[DFT (LDA)] Pca2₁ ZrO₂ with an uncompensated oxygen-vacancy concentration of 1.56% of the O sublattice, Zr₃₂O₆₃ cell, film with (111) orientation at +2% equibiaxial strain (remark: not checked against measurements): unit-cell parameter a = 5.254 Å, lattice constant b = 5.059 Å, unit-cell parameter c = 5.055 Å
[binary-encounter-Bethe (BEB) theory on Hartree-Fock orbitals with an ωB97M-V threshold] gaseous OPh, name: phenoxyl radical (remark: not checked against measurements): total electron-impact ionization cross section Q_ion(70 eV) = 12.6 Å², total electron-impact ionization cross section Q_ion(100 eV) = 12.5 Å², total electron-impact ionization cross section Q_ion(200 eV) = 10.2 Å², total electron-impact ionization cross section Q_ion(500 eV) = 6.12 Å², total electron-impact ionization cross section Q_ion(1000 eV) = 3.75 Å²
[transition-state theory on rev-vdW-DF2//r²SCAN+rVV10] OH-covered Cu₂O(100) (5.6 bridging OH per nm²), a model for native Cu oxide, reaction O-H* + MoCl5 → O-MoCl4* + HCl at a full inhibitor layer of (dimethylamino)trimethylsilane (bound by SiMe3(NMe2) + H* → SiC3H9* + C2H7N; 2.8 per nm²), 1.43 nm² slab cell, gas phase at 10 Pa (remark: not checked against measurements; an unconfirmed saddle; with estimated vibrations): log10 of the reaction probability at 400 °C = -15.9
[HSE06 on r²SCAN+rVV10 geometries] Pca2₁ Hf₀.₂₅Zr₀.₇₅O₂ with an uncompensated oxygen-vacancy concentration of 1.56% of the O sublattice, no applied stress, one quasirandom Zr₂₄Hf₈O₆₃ supercell, single-domain homogeneous reversal, Pbcm-mediated, O crossing from one side of the cation planes to the other (remark: not checked against measurements): switching barrier Eb = 164.5 meV per formula unit